Simulation summary

(1 0 0)-oriented Ag2GeTe2S surface in Cmc21, orthorhombic, Te-terminated, with Ag beneath, from the bulk band edges by r²SCAN+rVV10 -> ionization energy 4.99 eV
(0 0 1)-oriented SnS surface in Cmcm, orthorhombic, terminated by a half-occupied layer of SnS, with SnS beneath, from the bulk band edges by HSE06 hybrid DFT -> ionization energy 5.41 eV; vs observed: SnS (Pnma): ionisation energy 4.71 eV (single crystal, 300 K, XPS)
LaInTeO6 in P312, (0001) surface, ending in half a plane of La over 3 O, from the bulk band edges by HSE06 hybrid DFT -> ionization energy 6.09 eV
(0 1 0)-oriented Na3SbO4 surface in P2/c, monoclinic, Na-terminated, with Na and 2 O beneath, from the bulk band edges by r2SCAN meta-GGA -> ionization energy 4.95 eV
(0 0 1)-oriented BaGdFe2O5 surface in Pmma, orthorhombic, terminated by a half-occupied layer of Ba2O2, with Fe beneath, from the bulk band edges by r²SCAN+U -> ionization energy 1.95 eV
Ag2InGaTe4 in I-42m, (102) surface, ending in Ag2InGaTe4 over Ag2InGaTe4, from the bulk band edges by HSE06 hybrid DFT -> ionization energy 5.31 eV
(1 0 0)-oriented cubic perovskite CsSrF3 surface, SrF2-terminated, with CsF beneath, from the bulk band edges by HSE06 hybrid DFT -> ionization energy 7.70 eV
(0 0 1)-oriented perovskite LaLuO3 surface, terminated by 2 O, with O beneath, from the bulk band edges by HSE06 hybrid DFT -> ionization energy 5.92 eV